RPBE predicts that CoRh2Ir intermetallic [Pmm2] (remark: doubtful: it includes the strain energy of another functional's geometry) has an alloy formation enthalpy from the Pmm2 parent compounds Co3Ir and Rh3Ir of -6.917 meV/atom.